GaAl7N8 (Cm), interstitial Au, an ordered alloy by r2SCAN with HSE06 band edges (remark: a lower state may be missing; not converged with the cell's size; a charge may not be stable) => no-phonon line energy for hole trapping by the defect in charge state 0 4.34 eV, Franck–Condon shift for hole capture at charge 0 1.20 eV, emission FWHM at 300 K for hole capture in charge state 0 0.72 eV
zinc-blende AlP, gold on the aluminum site (Au$_{\mathrm{Al}}$) by r2SCAN with HSE06 band edges => zero-phonon energy for electron capture at a centre of charge 0 1.16 eV, lattice reorganization energy λ (e⁻ capture, initial q = 0) 0.21 eV, mean energy of the phonons coupled to electron capture by a center of charge 0 40 meV, lower bound on the HR factor for electron capture at charge 0 5.3, classical electron capture barrier for charge state 0 1.03 eV, emission bandwidth at 300 K for electron capture by a center of charge 0 0.27 eV